{"compound": "amorphous InGaZnO4", "system": "Ga atom (bonded to 4 O; 2.99 Å from the defect) at an O vacancy holding one H (charge +1; as H on metal; the missing O was bonded to 3 In and 1 Zn; nearest metals Zn at 2.1 Å, In at 2.1 Å, In at 2.6 Å, In at 2.8 Å and Ga at 3.0 Å)", "method": "LAK on r²SCAN geometries", "remark": "such values missed their lab check; a learned potential made the glass; the structure isn't a minimum in HSE06", "quadrupole coupling C_Q of ⁷¹Ga [MHz]": -15.9}
{"compound": "a-SiO2 (4.1 OH/nm²)", "system": "reaction O-H* + CoCp2 → O-Co(C5H5)* + CpH (CoCp2 = bis(cyclopentadienyl)cobalt) at a full inhibitor layer of acetic acid (bound by AcOH + OH* → C2H3O2* + H2O; 3.4 per nm²), cell footprint 1.45 nm², gas pressure set to 10 Pa", "method": "transition-state theory on HSE06-D3(BJ)//r²SCAN+rVV10", "remark": "not checked against measurements; an unconfirmed saddle; one patch of a glass that a learned potential made; the slab has a lower form; with estimated vibrations", "log10 of the net rate per site in s⁻¹, ignoring competing reactions (150 °C)": -16.2, "log10 of the net rate per site in s⁻¹, ignoring competing reactions (250 °C)": -13.4, "log10 of the net rate per site in s⁻¹, ignoring competing reactions (350 °C)": -11.4}